Formula & System & Functional & Remark & Result \\
\hline
clean (110)-oriented RuAl surface & surface Ru atom (bonded to 6 Al and 4 Ru, and to 3 C of the adsorbate; 0.2 Å above the adsorbate-free surface's top heavy atom) beside reacted MgCp2 (split into C5H5Mg (on Al and Ru) and C5H5 (on Ru)), adsorption density 1.00 nm⁻² & r2SCAN ΔSCF on r2SCAN+rVV10 geometries & its lab check passed, but had no case like this; its calibration, in a metal, may not carry over; other products may be lower & Ru 3d5/2 binding energy (referenced to the Fermi level, calibrated to one measured line) 279.31 eV \\
bare Ru(0001) surface & surface Ru atom (bonded to 9 Ru, and to I of the adsorbate; level with the adsorbate-free surface's top heavy atom) beside intact adsorbed HI, adsorption density 0.99 nm⁻² & r2SCAN ΔSCF on r2SCAN+rVV10 geometries & its lab check passed, but had no case like this; at best metastable, as a reacted form is lower & Ru 3d5/2 binding energy (referenced to the Fermi level, calibrated to one measured line) 279.69 eV; ΔBE(Ru 3d5/2) vs. the substrate peak -0.31 eV; initial-state contribution to the Ru 3d5/2 core-level shift relative to the substrate peak -0.29 eV; final-state component of the Ru 3d5/2 CLS (referenced to the substrate line) -0.02 eV \\